Calculated properties

With PBE0-D3(BJ) on r2SCAN+rVV10 geometries, we obtain for the reaction Si-O + H2O → Si-OH + H-O of one molecule with one Si-O bond in Si$_{2}$N$_{2}$O (amorphous) (at the bond with the most stable TS found) (remark: barely checked against measurements; a learned potential made the glass; probably about 0.2 eV too low, to judge by coupled cluster on molecules; the attacked bond doesn't fully break) an activation energy E$_{a}$ from the lowest-energy pre-reaction state at the bond of 0.54 eV. With PBEsol, we obtain for anatase-type TiO$_{2}$ containing 1 oxygen vacancy and 2 Ti-site Er for every 8 formula units (stress-free, lowest-energy arrangement identified) (remark: the same calculation in r2SCAN+rVV10 missed its lab check; the anatase cell is probably only metastable; the anatase cell is partly reconstructed; these methods wrongly put other TiO2 phases below rutile) a total energy with respect to the rutile phase of -81.8 meV per formula unit. Calculations on Ca- and Ta-codoped o-ZrO$_{2}$ (Pca2₁), Ca at 3.12% and Ta at 6.25% of the cation sublattice (0 GPa, Zr$_{29}$Ta$_{2}$CaO$_{64}$ quasirandom supercell, single configuration) with PBEsol (remark: not checked against measurements) yield a cell parameter a of 5.256 angstrom, a b-axis lattice parameter of 5.047 angstrom and a c-axis lattice constant of 5.071 angstrom. Calculations on the gas-phase dissociative electron attachment e⁻ + InH2Et → InHEt⁻ + H with PBE0-D3(BJ)//ωB97X-D3(BJ) (remark: not checked against measurements) yield a thermochemical threshold E$_{th}$(0 K) of 1.65 eV. With RPBE on r2SCAN geometries, we obtain for Ti migration by the vacancy mechanism in Zr [P63/mmc] (on Zr's site, paired with a vacancy of Zr) (remark: the same calculation in r2SCAN missed its lab check on differences between solutes) an activation energy for diffusion including vacancy formation, thermal equilibrium vacancies of 2.88 eV and a diffusion activation energy at constant vacancy concentration of 0.83 eV. Calculations on vacancy-compensated Fe-doped Pca2₁ ZrO$_{2}$, Fe on 18.8% of cation sites and vacancies on 4.69% of O sites (0 GPa, Zr$_{26}$Fe$_{6}$O$_{61}$ quasirandom supercell, single configuration) with HSE06 (remark: not checked against measurements) yield a computed VBM–CBM gap (counting any defect levels) of 3.4 eV. With ωB97M-V/SMD//B3LYP-D4, we obtain for the second transition state in the aqueous cleavage of the Si-O bond of Si(OCH3)2(CH=CH2)-OCH3 by acid hydrolysis with H3O⁺ (3 further explicit waters, etchant at 1 mol/L, associative path; at this point: Si-O breaks and H transfer) a WBI(Si–O_leaving) of 0.18, an IAO charge on the central Si atom of 1.77 e and a partial charge on the leaving oxygen from intrinsic atomic orbital analysis of -0.58 e. Calculations on BCl$_{3}$ on Si-CH$_{3}$-terminated α-cristobalite SiO$_{2}$(101) (4.9 Si-CH$_{3}$ per nm²) (undissociated, 0.61 molecules/nm²) with rev-vdW-DF2//r2SCAN+rVV10 (remark: not checked against measurements) yield an adsorption energy (negative if bound) of -0.23 eV. Calculations on S on O's site in InGaZnO4 [P2/m] (Ga and Zn ordered in rows, charge +3, spin 1/2, on the O site with 3 In and 1 Zn at a mean 2.12 Å, about C1 symmetry, nucleus: O with 2 Zn at 1.85 to 1.97 Å and 1 Ga at 1.86 Å, 3.37 Å from the atom with the most spin) with HSE06 (remark: this charge is never the stable one) yield a l = 1 component of the spin population in the atom's PAW sphere of 0.031 electrons. With harmonic transition-state theory on r2SCAN+rVV10//rev-vdW-DF2, we obtain for the reaction CH3NCH* → CH3N* + CH* on Si-terminated C54-TiSi2(111) (remark: the same calculation in rev-vdW-DF2 missed its lab check on barriers; the surface itself rearranges) a log10(k$_{1}$/s⁻¹), forward step, T = 200 °C of 4.6, a log10(k$_{1}$/s⁻¹), forward step, T = 300 °C of 6.2, a log10(k$_{1}$/s⁻¹), forward step, T = 400 °C of 7.4 and a 300 °C reverse rate constant per site at unit coverages, log10(k/s⁻¹) of 1.6. Calculations on the gas-phase reaction Zn(acac)2(C2H4) → Zn(acac)2 + C2H4 (acac: acetylacetonato) with r2SCAN-D4//PBE0-D3(BJ) (remark: not checked against measurements; a ligand is only loosely held) yield a bond-breaking enthalpy at 298 K of 12.1 kJ/mol. Calculations on the sublimation Sm(C2H12B2N)3(s) → Sm(C2H12B2N)3(g) (C2H12B2N has SMILES [BH3-][N+]([BH3-])(C)C) (chain compound of P21/c symmetry, 4 formula units per primitive unit cell) with r2SCAN-D4//rev-vdW-DF2 (remark: the same calculation in rev-vdW-DF2 missed its lab check on differences between like compounds) yield a sublimation energy excluding zero-point and thermal contributions of 115.1 kJ/mol, an enthalpy of sublimation at 298 K, estimated as the static sublimation energy minus 2RT of 110.1 kJ/mol and a D4 contribution to ΔE$_{sub}$ (static) of 72.2 kJ/mol. With r²SCAN, we obtain for a Zn atom (bonded to 4 O; 2.53 Å from the defect) at interstitial H (charge +1; as a hydroxyl; nearest metals Zn at 2.4 Å, Zn at 2.5 Å, In at 2.5 Å, Zn at 2.5 Å and Ga at 2.6 Å) in amorphous In-Ga-Zn oxide (In:Ga:Zn = 5:1:6) (remark: not checked against measurements; a learned potential made the glass; without the cell's charged background, about 0.2 eV higher per unit of positive charge; with the core hole its sign may differ) a Zn 1s binding energy shift without final-state effects, relative to the Zn average in the defect-free film of -0.13 eV and an initial-state Zn 1s core-level shift (CLS) from the same atom's binding energy in the pristine structure of 0.12 eV. With RPBE at r2SCAN's lattice, we obtain for an aluminum substitutional on zirconium next to the hydrogen interstitial in ordered Hf$_{0.5}$Zr$_{0.5}$O$_{2}$ [No. 7] (polar orthorhombic phase, Hf and Zr in alternate (001) planes, charge -2, C1 symmetry, local vibrational mode: the highest of 3) a harmonic frequency calculated in the 96-atom host supercell with one k-point of 1494 1/cm. Calculations on Li-Ta co-doped wurtzite AlN with 16.7% Li and 16.7% Ta on the cation sites (zero stress, one Al$_{32}$Li$_{8}$Ta$_{8}$N$_{48}$ special quasirandom structure (SQS), single-domain) with r2SCAN+rVV10 (remark: this method missed its lab check; uncertain, as one strain is very soft) yield a piezoelectric strain constant d$_{31}$ of -10.1 pm/V and a piezoelectric strain constant d$_{15}$ of -1.0 pm/V. Calculations on the reaction N-H* + Ru(C6H6)(chd) → N-Ru(C6H6)(chd·H)* (Ru(C6H6)(chd) = (benzene)(1,3-cyclohexadiene)ruthenium) at a full inhibitor layer of acetic acid (bound by AcOH + NH2* → C2H3O2* + NH3; 4.3 per nm²), less one molecule per cell, on amorphous Si3N4 with 4.3 NH2 and 4.3 NH per nm² (1.16 nm² cell) with rev-vdW-DF2//r2SCAN+rVV10 (remark: not checked against measurements; a spectator ligand has slipped on or left its metal; its edge-sharing tetrahedra may be unusually reactive; one patch of a glass that a learned potential made; the slab has a lower form) yield an energy of the transition state with respect to the separated reactants of 1.34 eV, an activation barrier relative to the adsorbed state of 2.06 eV, an inhibitor-induced shift in transition-state energy (inhibited minus uninhibited surface, each at its best site) of 0.39 eV and a reaction energy from the separated reactants to the adsorbed products of 0.54 eV. With transition-state theory on ωB97M-V//PBE0-D3(BJ), we obtain for the gas-phase reaction GeH3(NHMe) → GeH4 + HN=CH2 (remark: not checked against measurements) a common logarithm of the unimolecular rate coefficient in the high-pressure limit (s⁻¹), 200 °C of -25.4, a common logarithm of the unimolecular rate coefficient in the high-pressure limit (s⁻¹), 300 °C of -18.7 and a common logarithm of the unimolecular rate coefficient in the high-pressure limit (s⁻¹), 400 °C of -13.9. Calculations on SiH$_{2}$Cl$_{2}$ on amorphous Al$_{2}$O$_{3}$ with 7.2 OH/nm² (undissociated, 0.90 molecules/nm²) with ωB97M-V//r2SCAN+rVV10 (remark: not checked against measurements; one small patch, and a learned potential made the glass; the surface is metastable, as it has a lower form; a bond of the surface opens) yield an adsorption energy (negative if bound) of -1.15 eV. With r²SCAN, we obtain for polar orthorhombic (Pca21) HfO2 with Mo on 6.25% of the cation sites and compensating vacancies on 3.12% of the cation sites (stress-free, one quasi-random Hf29Mo2O64 cell, single domain, axis 1 the long one and 3 along the polarization as counted from fluorite) (remark: not checked against measurements) a piezoelectric coefficient e$_{33}$ of -1.92 C/m2, a piezoelectric coefficient e$_{31}$ of -3.46 C/m2, a piezoelectric coefficient e$_{32}$ of -2.32 C/m2, a piezoelectric coefficient e$_{15}$ of -0.48 C/m2 and a piezoelectric coefficient e$_{24}$ of 0.41 C/m2. With HSE06 + Boltzmann transport with a constant mean free path, we obtain for Hf$_{3}$P$_{2}$ [No. 62] (r2SCAN-optimized geometry with lattice parameters b < c < a) (remark: not checked against measurements) a transverse orbital magnetoresistance ratio averaged over three axes for field times mean free path of 100 T nm of 2.8 %, a transverse orbital magnetoresistance ratio averaged over three axes for field times mean free path of 1000 T nm of 55 %, an orbital contribution to the longitudinal magnetoresistance at Bλ = 100 T nm, averaged over x, y and z of 1.0 % and an orbital contribution to the longitudinal magnetoresistance at Bλ = 1000 T nm, averaged over x, y and z of 17 %. With harmonic transition-state theory on optB88-vdW//rev-vdW-DF2, we obtain for the reaction star-C4* → CCC* + C* on Si-terminated tetragonal MoSi2(112) (star-C4: three bare carbon atoms around a fourth) (remark: the same calculation in rev-vdW-DF2 missed its lab check on barriers; the surface itself rearranges) a log10(k$_{1}$/s⁻¹), forward step, T = 200 °C of 4.5, a log10(k$_{1}$/s⁻¹), forward step, T = 300 °C of 6.1, a log10(k$_{1}$/s⁻¹), forward step, T = 400 °C of 7.3 and a 300 °C reverse rate constant per site at unit coverages, log10(k/s⁻¹) of 2.4. With PBEsol on r2SCAN+rVV10 geometries, we obtain for a short-circuited Ir(110)/wurtzite AlN(0001)/Ir(110) capacitor (ferroelectric: 8 cation layers, single domain, electrodes: FCC Ir strained to the ferroelectric, interfaces: abrupt) (remark: the same calculation in r2SCAN+rVV10 missed its lab check; includes any change in the interface's bonding) a change in electron barrier height on polarisation reversal (pointing away from the electrode minus towards it) of 0.48 eV. With r2SCAN ΔSCF, we obtain for Ge on Si's site next to S on Si's site in diamond cubic Si [Fd-3m] (charge 0, atom: Ge with 3 Si at 2.35 to 2.37 Å and 1 S at 2.77 Å, part of the defect) (remark: such values missed their lab check; one k-point can split like atoms by about 0.3 eV) an initial-state component of the Ge 2p XPS chemical shift, referenced to germanium substituting for silicon in the 0 charge state of 0.15 eV. With RPBE on rescaled rev-vdW-DF2 geometries, we obtain for N in place of one Ti atom 1.3 Å below the Al-terminated γ-TiAl(110) surface (indices of the four-atom cell, N relaxes off the site) (remark: the same calculation in rev-vdW-DF2 missed its lab check on pure metals) a ΔE$_{sub}$ (N from NH$_{3}$(g) − 3/2 H$_{2}$(g), Ti to Ti(s)) of 1.16 eV and an energy of segregation from the corresponding site 4.2 Å deep to this site (negative if favorable) of 0.27 eV. With HSE06, we obtain for a tellurium substitutional on oxygen in monoclinic HfO$_{2}$ [No. 14] (4-fold Hf-coordinated O site, mean distance 2.20 Å, total magnetic moment 0 μB for q = +4 and 1 μB for q = +3) (remark: it has rearranged away from the named sites; one charge is never the lowest (negative U); an unsure charge correction; the host also self-traps holes; such barriers missed their lab check, and real ones can be far lower) a classical hole-capture energy barrier from the crossing of the configuration-coordinate curves, initial charge +3 of 0.35 eV and an activation barrier for capture of a hole at charge +3, Marcus model of 0.33 eV. Calculations on the gas-phase reaction Ru(chd)(CO)3 → Ru(chd)(CO)2 + CO (chd: 1,3-cyclohexadiene) with r2SCAN+rVV10//PBE0-D3(BJ) (remark: the same calculation in ωB97M-V missed its lab check) yield a heat of reaction, ΔH, at 298 K of 184.2 kJ/mol. Calculations on a Cl atom (bonded to 3 Rh of the surface) of the adsorbed product of the step HfCl4 → HfCl3* + Cl* on bare Rh(111) (coverage 1.01 per nm²) with RPBE ΔSCF on r2SCAN+rVV10 geometries (remark: its lab check passed, but had no case like this; the product may have lower forms) yield a Cl 2p3/2 BE (vs. E$_{F}$, one-point calibration to experiment) of 198.62 eV. Calculations on the etch step ClF3(g) → Cl (on 3 Mo) + 3 F (each on 3 Mo) (ClF3 breaking its Cl-F bond) on Mo (110) surface, no adsorbates (1.12 nm^2 surface supercell) with rev-vdW-DF2//r2SCAN+rVV10 (remark: not checked against measurements) yield an E(product) − E(separated reactants) of -12.41 eV. Calculations on an inhibitor layer of 3-hexyne (bound by hexyne → C6H9* + ½ H2) on bare Co(0001) slab (simulation cell cross-section 1.47 nm²) with r2SCAN+rVV10 (remark: this method missed its lab check on layers' densities and losses) yield a reaction energy per added molecule from 0 to 0.7 per nm² of -2.38 eV, a reaction energy per added molecule from 0.7 to 1.4 per nm² of -2.33 eV, a reaction energy per added molecule from 1.4 to 2 per nm² of -2.30 eV, a reaction energy per added molecule from 2 to 2.7 per nm² of -1.88 eV, a reaction energy per added molecule from 2.7 to 3.4 per nm² of -0.67 eV and a reaction energy per added molecule from 3.4 to 4.1 per nm² of 0.41 eV. With r2SCAN on HSE06 geometries, we obtain for a titanium substitutional on zirconium in m-ZrO$_{2}$ (charge +1, spin 1/2, about C1 symmetry, nucleus: Ti with 7 O at 1.86 to 2.29 Å, part of the defect, 2.07 Å from the atom with the most spin) (remark: transition-metal guests' couplings missed their lab check; a lower, rearranged state exists; much of the isotropic part may be the PAW potential's error; the orbital term is left out, and may be large; in a test radical the isotropic part was over 25% off the all-electron value) a ⁴⁷Ti isotropic hyperfine coupling constant of 5.21 MHz. With r2SCAN on r2SCAN+rVV10 geometries, we obtain for a C atom (in CHOS; bonded to H, O and S) of reacted COS (turned into CHOS (with H from the slab, on Ru)) on (0001) surface of ruthenium with every fcc hollow occupied by one hydrogen atom (adsorbed at an areal density of 0.99/nm²) (remark: other products may be lower) a ground-state partial charge on C from Bader analysis of 0.99 e, a Bader charge on core-ionised C, counting the hole's positive charge of 0.03 e and a ΔN$_{Bader}$ of the adsorbate (core-hole state minus ground state, overestimates charge transfer) of 0.91. Calculations on gaseous SnMe(SiH3)⁻ (doublet, anion of: methyl(silyl)tin) with ωB97X-D3(BJ) yield a Sn–C distance of 2.241 angstrom, a Sn–Si distance of 2.599 angstrom and a C–Sn–Si angle of 90 deg.